Computed values

ZrTiAg (I4mm, No. 107), +2% uniaxial strain parallel to [100] by HSE06 (remark: without LO-TO splitting) -> highest-frequency Γ mode without LO–TO splitting 260 cm-1
AgNi7 (P4/mmm, No. 123) by SevenNet-l3i5 (machine-learned potential) (remark: without LO-TO splitting) -> highest-frequency Γ mode without LO–TO splitting 283 cm-1
Al5P3As2 (R3m), -1.2% biaxial strain in the (0001) plane by PBEsol (remark: without LO-TO splitting) -> highest-frequency Γ mode without LO–TO splitting 465 cm-1
Cd2Mg2SSe3 (P3m1) by PBEsol (remark: without LO-TO splitting) -> highest-frequency Γ mode without LO–TO splitting 349 cm-1
InGeTe2 (R-3m, No. 166), +1% uniaxial strain parallel to [1-100] by HSE06 (remark: without LO-TO splitting) -> highest-frequency Γ mode without LO–TO splitting 149 cm-1
RbMg4P2As (P4/mmm, No. 123), +3.6% uniaxial strain parallel to [100] by PBEsol (remark: without LO-TO splitting) -> highest-frequency Γ mode without LO–TO splitting 351 cm-1
Na2CuAs (Cmcm), -2% uniaxial strain along [001] by PBEsol (remark: without LO-TO splitting) -> highest-frequency Γ mode without LO–TO splitting 301 cm-1
SnO2 (Pbca) by SevenNet-l3i5 (machine-learned potential) (remark: without LO-TO splitting) -> highest-frequency Γ mode without LO–TO splitting 655 cm-1; vs measured: SnO2 (rutile, P42/mnm): highest zone-centre phonon 777 cm⁻¹ (single crystal, B2g mode)